Simulation summary

With r²SCAN+rVV10 with HSE06 band edges, we obtain for a ruthenium dopant on a molybdenum site in 2H-moly disulfide (P63/mmc, hexagonal) (remark: a lower state may be missing) a lowest thermodynamically stable charge state of -1 e.
With DFT-HSE06, we obtain for an aluminum interstitial in β-trisilicon tetranitride (remark: a lower state may be missing; a charge may not be stable; a further charge may be stable; the carriers may be the host's own; this method missed its lab check) a lowest thermodynamically stable charge state of -5 e.
Calculations on a chlorine interstitial in MgO (magnesium monoxide) with DFT-HSE06 (remark: a lower state may be missing; a further charge may be stable; this method missed its lab check) yield a lowest thermodynamically stable charge state of -1 e.
Calculations on a palladium interstitial in monoclinic zirconium(IV) oxide (P21/c, monoclinic) with DFT-HSE06 (remark: a lower state may be missing; a further charge may be stable; this method missed its lab check) yield a lowest thermodynamically stable charge state of 0.00 e.
Calculations on interstitial F in wurtzite InN (P63mc) with DFT-HSE06 (remark: a lower state may be missing; this method missed its lab check) yield a lowest thermodynamically stable charge state of -1 e.
Calculations on a cobalt interstitial in zinc-blende Ge0.5Si0.5 with r²SCAN with HSE06 band edges (remark: a lower state may be missing; a charge may not be stable) yield a lowest thermodynamically stable charge state of -1 e.
Calculations on Ga on As's site in monoclinic As2Se3 (P21/c) (on the 4e site with 3 Se neighbours at a mean 2.42 Å) with DD-RSH-CAM (remark: a further charge may be stable; a charge may not be stable; a lower state may be missing) yield a lowest thermodynamically stable charge state of -2 e.
Calculations on Ti on La's site in hexagonal La2O3 (P-3m1) with r²SCAN with HSE06 band edges (remark: a charge may not be stable; a further charge may be stable; this method missed its lab check) yield a lowest thermodynamically stable charge state of -5 e.
With DFT-HSE06, we obtain for an arsenic interstitial in Si2CN4 (silicon carbodiimide nitride) (Aea2, orthorhombic) (remark: a lower state may be missing; a further charge may be stable; the carriers may be the host's own; a charge may not be stable; this method missed its lab check) a lowest thermodynamically stable charge state of -3 e.
Calculations on a carbon interstitial in α-diarsenic tritelluride (C2/m, monoclinic) with r²SCAN+rVV10 with HSE06 band edges (remark: a further charge may be stable; a lower state may be missing; this method missed its lab check) yield a lowest thermodynamically stable charge state of 0.00 e.
Calculations on a platinum dopant on a titanium site in anatase titanium(IV) oxide with DD-RSH-CAM (remark: a further charge may be stable) yield a lowest thermodynamically stable charge state of -2 e.
With r²SCAN with HSE06 band edges, we obtain for an yttrium dopant on a carbon site in 4H-carborundum (P63mc, hexagonal) (2a site, CN = 4 (Si), d_avg = 1.89 Å) (remark: a further charge may be stable; this method missed its lab check) a lowest thermodynamically stable charge state of -1 e.
Calculations on a zirconium dopant on a molybdenum site in 2H-molybdenum(IV) selenide (P63/mmc, hexagonal) with DFT-HSE06 yield a lowest thermodynamically stable charge state of -2 e.
Calculations on interstitial B in zinc-blende GaSb (F-43m) with r²SCAN+rVV10 with HSE06 band edges (remark: a lower state may be missing) yield a lowest thermodynamically stable charge state of -1 e.
Calculations on Gd on W's site in 2H-WS2 (P63/mmc) with r²SCAN+rVV10 with HSE06 band edges (remark: a charge may not be stable; this method missed its lab check) yield a lowest thermodynamically stable charge state of -3 e.
With DD-RSH-CAM, we obtain for an iron dopant on an yttrium site in Al3YN4 (Cm, monoclinic) (chemically ordered alloy) (remark: a further charge may be stable; this method missed its lab check) a lowest thermodynamically stable charge state of -1 e.
With DD-RSH-CAM, we obtain for Ge on Hf's site in HfZrO4 (Cmmm) a lowest thermodynamically stable charge state of -2 e.
With r²SCAN with HSE06 band edges, we obtain for a platinum dopant on a germanium site in ordered Ge0.25Si0.75 (P-4m2, tetragonal) (chemically ordered alloy) (remark: a charge may not be stable; this method missed its lab check) a lowest thermodynamically stable charge state of -1 e.
Calculations on a ruthenium dopant on a molybdenum site in 2H-molybdenum(IV) telluride (P63/mmc, hexagonal) with DD-RSH-CAM (remark: a lower state may be missing) yield a lowest thermodynamically stable charge state of -1 e.
With r²SCAN with HSE06 band edges, we obtain for vanadium (V, which isn't a vacancy) on Ca's site in CaF2 (Fm-3m) (remark: a charge may not be stable; this method missed its lab check) a lowest thermodynamically stable charge state of -3 e.
With DFT-HSE06, we obtain for interstitial Ru in diamond cubic Si (Fd-3m) (remark: a lower state may be missing; a charge may not be stable; this method missed its lab check) a lowest thermodynamically stable charge state of -1 e.
With r²SCAN with HSE06 band edges, we obtain for a ruthenium dopant on a titanium site in tetragonal lead(II) titanate (P4mm, tetragonal) a lowest thermodynamically stable charge state of -2 e.
Calculations on a hafnium dopant on a gallium site in ordered Ga0.125Al0.875N (Cm, monoclinic) (chemically ordered alloy) with DD-RSH-CAM (remark: a lower state may be missing; a charge may not be stable; a further charge may be stable; this method missed its lab check) yield a lowest thermodynamically stable charge state of -1 e.
With DD-RSH-CAM, we obtain for a titanium interstitial in sinoite (disilicon dinitride oxide) (remark: a lower state may be missing; the carriers may be the host's own; a charge may not be stable; a further charge may be stable; this method missed its lab check) a lowest thermodynamically stable charge state of -3 e.
Calculations on W on In's site in In3AlAs4 (P-43m) (an ordered alloy) with r²SCAN+rVV10 with HSE06 band edges (remark: a further charge may be stable) yield a lowest thermodynamically stable charge state of 0.00 e.
Calculations on interstitial Ru in rhombohedral YOF (R-3m) with DD-RSH-CAM (remark: a lower state may be missing; this method missed its lab check) yield a lowest thermodynamically stable charge state of -2 e.
Calculations on a cobalt dopant on a gallium site in GaP (gallium monophosphide) with r²SCAN with HSE06 band edges (remark: a further charge may be stable; this method missed its lab check) yield a lowest thermodynamically stable charge state of -2 e.
With r²SCAN with HSE06 band edges, we obtain for a molybdenum interstitial in rutile tin(IV) oxide (P42/mnm, tetragonal) (remark: a lower state may be missing; a further charge may be stable) a lowest thermodynamically stable charge state of 1 e.
With r²SCAN with HSE06 band edges, we obtain for Gd on Si's site in α-quartz SiO2 (P3221) (remark: this method missed its lab check) a lowest thermodynamically stable charge state of -1 e.
Calculations on an arsenic interstitial in cubic scandium sesquioxide (Ia-3, cubic) with DFT-HSE06 (remark: a lower state may be missing; the guest may have taken a host atom's site; a further charge may be stable; this method missed its lab check) yield a lowest thermodynamically stable charge state of -3 e.
With r²SCAN with HSE06 band edges, we obtain for an indium dopant on an aluminum site in ordered Sc0.125Al0.875N (Cm, monoclinic) (chemically ordered alloy, 2a site, 4 N neighbors, mean bond length 1.91 Å) (remark: a charge may not be stable) a lowest thermodynamically stable charge state of -2 e.
With DFT-HSE06, we obtain for an iron interstitial in AlN (aluminium nitride) (remark: a lower state may be missing; this method missed its lab check) a lowest thermodynamically stable charge state of 0.00 e.